Simulation summary

Formula, Symmetry, Functional, Remark, Formation energy [eV/atom]
C2RhY, "Amm2, #38", MACE-MPA-0 (machine-learned potential), -, -0.40
AlAsCa, "I4/mmm, #139", DFT-HSE06, -, -0.66
Sr5MgSe6, C2/m, DFT-PBEsol, -, -1.90
C2CuN2S2, "P2_1/c, #14", rVV10, -, 0.17
stannite copper cadmium germanium sulfide, -, DFT-PBEsol, -, -0.45
AlAuNb, "P-6m2, #187", DFT-HSE06, doubtful: it includes the strain energy of another functional's geometry, -0.29
GaInNa2Te4, "I-42m, #121", WC, -, -0.49
Hg2BC2, I4/mmm, optB88-vdW, -, 1.23
CaPbF6 (calcium hexafluoroplumbate), "R-3, #148", PBEsol+D3, doubtful: it relaxed to a cell whose proportions differ from the given one's by over 8%, -2.77
PbSi6C7, R3m, PET-OMAD-S (machine-learned potential), -, 0.11
SrPt2Zn3, P6/mmm, MS-PBEl, -, -0.58
Sr2NiCu, Amm2, DFT-PBEsol, -, 0.00